Calculated properties

Rb2PdO2 (space group Cmc2_1, no. 36); r2SCAN+D3(BJ)-ATM; formation enthalpy: -1.15 eV per atom
CaAgO2 (space group P4/mmm); GGA-PBEsol; N(E) within ~0.2 eV of E_F: 0.152 states/eV per atom; average band velocity magnitude at E_F: 8.235 10⁵ m/s